Simulation summary

1. SrMgS2 (space group P63mc): HSE06 calculated bandgap 3.51 eV
2. monoclinic Tl3SeF (space group P2_1/m): r2SCAN crystal density 8.25 g/cc, formation energy with respect to competing phases 28 meV atom⁻¹, cohesive energy 2.93 eV/atom
3. monoclinic NbWS4 (space group Pm): r2SCAN+rVV10 calculated bandgap 0.00 eV
4. monoclinic Cs3LaF6 (space group P2_1/c): HSE06 calculated bandgap 7.91 eV